[PBEsol] alpha-cristobalite SiO2 (101) surface carrying 4.9 × 10¹⁴ NH2/cm², band of the antisymmetric N-H stretch of NH2 bonded to Si (4 modes per cell) at the reacting site after the step N-H* + HfCl4 → N-HfCl3* + HCl, cell area 1.6 nm² (remark: one of several forms of this termination; the product may have lower forms): mean length of the bonds involved in the stretch = 1.023 Å